Task: estimate the MACE-MPA-0+D3(BJ) (machine-learned potential) result for rhombohedral HgIn4As4S [R3m, #160].
Answer: formation energy -0.19 eV per atom

Task: estimate the r²SCAN result for rhombohedral intermetallic Au4Ag3In3Sn2 [R3m, #160].
Answer: volume 22.9 Å³ per atom

Q: What does v2-sregTM give for HfPd [P4/nmm] (-3% biaxial strain in the (110) plane)?
A: The density of states within about 0.2 eV of the Fermi level is 0.773 states/eV per atom and the mean Fermi velocity is 3.001 10⁵ m/s.

Task: estimate the HSE06 result for trigonal intermetallic SrCaAu2Ga2 [P-3m1, #164] (remark: doubtful: the k-mesh, or the interpolation on it, may be too coarse).
Answer: density of states within about 0.2 eV of the Fermi level 0.418 states/eV per atom

Q: What does optB88-vdW give for tetragonal ScCr2Ge2 (scandium chromium germanide) [I4/mmm, #139]?
A: The volume is 16.3 Å³ per atom.

Task: estimate the vdW-DF3-opt1 result for hexagonal Pb3S2Se [P6_3/mmc, #194] (remark: doubtful: it includes the strain energy of another functional's geometry).
Answer: formation energy -0.50 eV per atom

Task: estimate the HSE06+D3(BJ) result for orthorhombic praseodymium bromide (PrBr3) [Cmcm, #63].
Answer: calculated band gap 3.29 eV

Task: estimate the r²SCAN result for tetragonal intermetallic HfRhIn5 [P4/mmm, #123].
Answer: density 9.421 g/cm³, mean distance to the nearest neighbour 2.840 Å, lattice constant a 4.566 Å, lattice constant c 7.232 Å and mean distance from the Rh site to its 8 nearest neighbours 2.730 Å